First-principles data

| Crystal | Space group | Case | Theory | Remark | Result |
|---|---|---|---|---|---|
| RuHfI4Br2 | C2/m | - | r2SCAN+D3(BJ) | - | mean atomic volume 34 Å^3/atom |
| Ga3VO7 | R3m | -1% biaxial strain in the (11-20) plane | r2SCAN meta-GGA | - | ε(0) 10 |
| Ge2SnS4 | C2/m | - | MS1 | - | mean atomic volume 23 Å^3/atom |
| MgCd2BeS4 | Pm | - | HLE17 | - | calculated band gap 3.0 eV |
| Sr2Li3NaS4 | Cm | - | BEEF-vdW | - | mean atomic volume 22 Å^3/atom |
| Pt2YCa | P4/mmm | - | DFT-LDA | without LO-TO splitting | maximum zone-center phonon frequency (no LO-TO splitting) 250 cm⁻¹ |
| Co2SrB2N | I4/mmm | pressurized to 5 GPa | DFT (PBEsol) | - | lowest zone-center optical phonon frequency (negative if imaginary) 165.9 cm⁻¹ |
| Ir2Mo5Ta | P-4m2 | - | r2SCAN meta-GGA | - | density of states within about 0.2 eV of the Fermi energy 1.017 states/eV per atom |
| Ag4Mg2Ca | I4/mmm | - | DFT-LDA | - | mean atomic volume 19 Å^3/atom |
| Ni6PtPd2Mn3 | C2/m | - | r2SCAN meta-GGA | - | mean separation ⟨d⟩ between platinum and its 12 closest neighbors 2.605 Å; mean separation ⟨d⟩ between palladium and its 12 closest neighbors 2.606 Å |
| CuPdPtHf | I-4m2 | ε_biax = +1.6% in the (001) plane | r2SCAN meta-GGA | - | lowest zone-center optical phonon frequency (negative if imaginary) 119.9 cm⁻¹ |
| AuNiCaSi2 | I-4m2 | - | HSE12s | - | lowest zone-center optical phonon frequency (negative if imaginary) 87.89 cm⁻¹ |
| Ta2W2Cu | I4/mmm | - | DFT (PBEsol) | - | mean atomic volume 16 Å^3/atom |
| Zn3Al3SbAs2Se3 | Cm | - | PET-MAD-S 1.6 (machine-learned potential) | - | VRH shear modulus G 32.59 GPa; Hill-averaged Young's modulus 82.38 GPa; highest zone-center phonon frequency of the computed cell 360.2 cm⁻¹; ΔH_mix relative to ZnAlAsSe (R3m) and ZnAlSbSe (R3m) 3.879 meV/atom; ν_H 0.264; v_L (polycrystal) 4.729 km s⁻¹ |
| InSc3Cd2O8 | R-3m | ε_biax = -2.4% in the (0001) plane | DFT (PBEsol) | without LO-TO splitting | maximum zone-center phonon frequency (no LO-TO splitting) 636 cm⁻¹ |
| AcCsSeTe | R3m | - | PET-OMat-S (machine-learned potential) | - | lowest zone-center optical phonon frequency (negative if imaginary) 43.94 cm⁻¹ |
| Ba3SSe2 | P-3m1 | - | MACE-MPA-0+D3(BJ) (machine-learned potential) | - | formation energy -2.1 eV/atom |
| ZnTiZr | I4mm | - | r2SCAN meta-GGA | - | formation energy -0.2 eV/atom |
| ScV3N4 | Cmmm | - | DFT (PBEsol) | - | theoretical density 5.866 g/cm³; mean nearest-neighbour (NN) spacing 2.052 Å; a 5.889 Å; lattice constant b 8.309 Å; c 2.937 Å; average nearest-neighbor distance at the 6-coordinate V site 2.062 Å |
| alpha-CdSO4 | Pmn21 | pressurized to 2 GPa | r2SCAN meta-GGA | - | VRH shear modulus G 32.38 GPa; Hill-averaged Young's modulus 86.46 GPa; ν_H 0.335; v_L (polycrystal) 5.191 km s⁻¹; polycrystalline transverse sound velocity 2.586 km s⁻¹ |
| K2RbFrOCl2 | I4mm | - | DFT (PBEsol) | without LO-TO splitting | maximum zone-center phonon frequency (no LO-TO splitting) 272 cm⁻¹ |
| Na2KPOS3 | Cm | pressurized to 0.5 GPa | r2SCAN meta-GGA | - | lowest zone-center optical phonon frequency (negative if imaginary) 80.82 cm⁻¹; average electronic part of the relative permittivity 3.242; long-wavelength index of refraction (isotropic average) 1.800 |
| PtPdGe | P63mc | - | PET-OMat-S (machine-learned potential) | - | elastic constant C44 56.56 GPa; ν_H 0.360; v_L (polycrystal) 4.092 km s⁻¹; polycrystalline transverse sound velocity 1.912 km s⁻¹; elastic Debye temperature θ_D 252.9 K |
| WV2 | C2/m | - | r2SCAN meta-GGA | - | lowest zone-center optical phonon frequency (negative if imaginary) 146.8 cm⁻¹ |